Calculated properties

At the HSE level, FrK2Ag2AuBi2 in C2/m shows a polycrystalline shear modulus in the Voigt-Reuss-Hill approximation of 9.48 GPa, a polycrystalline Young's modulus (Hill) of 23.89 GPa, an alloy formation enthalpy from the R-3m parent compounds FrK2Au3Bi2 and FrK2Ag3Bi2 of -5.351 meV atom⁻¹, a VRH Poisson's ratio of 0.260, a longitudinal acoustic velocity (polycrystalline average) of 2.094 km s⁻¹ and a transverse elastic wave velocity in the polycrystal of 1.192 km s⁻¹.